formula, symmetry, system, functional, remark, substitution energy [eV]
Mg2Pd3Sn3, P63/mcm, "Pb substituting for Mg, 1 in 8", rMS-RPBEl, doubtful: it includes the strain energy of another functional's geometry, 1.5
chalcopyrite copper indium sulfide, I-42d, "As at the In position, sublattice concentration 1/8", DFT-r2SCAN, -, 2.5